PBEsol run on LaIr (space group P63/mmc, No. 194) finished: D(E) averaged from about 0.2 eV below to about 0.2 eV above E_F = 0.354 states/eV per atom, mean magnitude of the group velocity on the Fermi surface = 5.021 10⁵ m/s
PBEsol run on Cs2WBr6(110) surface (space group Fm-3m, No. 225), 11.2 Å slab finished: D(E) averaged from about 0.2 eV below to about 0.2 eV above E_F = 1.353 states/eV per atom
HSE06 run on Nb4V2Mo3 (space group P-3m1), (11-20) surface, 9.0 Å film (remark: doubtful) finished: D(E) averaged from about 0.2 eV below to about 0.2 eV above E_F = 0.811 states/eV per atom
LDA run on V4GaGeC2 (space group P-6m2), (11-20) surface, 5.9 Å film finished: D(E) averaged from about 0.2 eV below to about 0.2 eV above E_F = 0.858 states/eV per atom
HISS run on MgHfCuZn (space group F-43m, No. 216) finished: D(E) averaged from about 0.2 eV below to about 0.2 eV above E_F = 0.302 states/eV per atom, mean magnitude of the group velocity on the Fermi surface = 8.453 10⁵ m/s
PBEsol run on Ba3IrO6, (010)-cut slab, thickness: approx. 12 Å, indexing: ordered cell (remark: not the ground state) finished: D(E) averaged from about 0.2 eV below to about 0.2 eV above E_F = 0.321 states/eV per atom, spin polarisation in the vicinity of the Fermi level = 8.96 %, highest spin magnetic moment among all atomic sites = 1.204 Bohr magnetons
r2SCAN run on NbW3(110) surface (space group Fm-3m, No. 225), 6.7 Å slab finished: D(E) averaged from about 0.2 eV below to about 0.2 eV above E_F = 0.973 states/eV per atom
PBEsol run on CeAl, (110)-cut slab, with a thickness of about 9 Å finished: D(E) averaged from about 0.2 eV below to about 0.2 eV above E_F = 3.048 states/eV per atom, spin polarisation in the vicinity of the Fermi level = 59.63 %, highest spin magnetic moment among all atomic sites = 0.940 Bohr magnetons
PBEsol run on Sr3In2Sn2 (space group Immm) finished: D(E) averaged from about 0.2 eV below to about 0.2 eV above E_F = 0.314 states/eV per atom, Hill-averaged shear modulus G_H = 22.87 GPa, Hill Young's modulus E_H = 56.73 GPa, Hill-averaged Poisson ratio = 0.240, longitudinal acoustic velocity (polycrystalline average) = 3.567 km s⁻¹, S-wave velocity of the polycrystalline material = 2.086 km s⁻¹
LDA run on Ti2Ag (space group I4/mmm), (100) surface, 5.8 Å film finished: D(E) averaged from about 0.2 eV below to about 0.2 eV above E_F = 1.650 states/eV per atom
mBEEF run on PdSe, (11-20)-cut slab, with a thickness of about 11 Å finished: D(E) averaged from about 0.2 eV below to about 0.2 eV above E_F = 0.433 states/eV per atom
v2-sregTM run on Pt2Au(100) surface (space group I4/mmm, No. 139), 5.6 Å slab finished: D(E) averaged from about 0.2 eV below to about 0.2 eV above E_F = 1.484 states/eV per atom